Compound  System  Functional  d_min(Y–Si), q = +1 [Å]  Y dopant offset from the lattice site at q = +1 [Å]  d_min(Y–Si), q = 0 [Å]  Y dopant offset from the lattice site at q = 0 [Å]  d_min(Y–Si), q = -1 [Å]  Y dopant offset from the lattice site at q = -1 [Å]
c-Si  substitutional yttrium (Y_{Si})  DFT-r2SCAN  2.70  1.06  2.70  1.02  2.72  1.01